DFT results

PTaO4 (Cmmm), +3% uniaxial strain along [010], other dimensions held | PET-OMAD-S (machine-learned potential) | elastic strain energy 17.75 meV per atom | longitudinal stress in uniaxial tension (+) or compression (−) 19.03 GPa
triclinic Y$_{2}$Ga$_{2}$AlInN$_{6}$ (P1, no. 1), P1-type order, 50% pairs of dissimilar atoms | PBE | mean atomic volume 14.1 Å^3/atom